Calculated properties

According to r2SCAN meta-GGA, SrPd4Sb2 (P42/mnm) has a compression modulus of 107 GPa. According to r2SCAN meta-GGA, Zr3Sn4Sb2 (C222) has a compression modulus of 97 GPa.